Formula	Symmetry	Theory	Mean Cs–neighbor distance (4 nearest neighbors) [Å]	Mean Rb–neighbor distance (4 nearest neighbors) [Å]
Cs₃RbRhO₄	Cm	HSE	2.990	2.822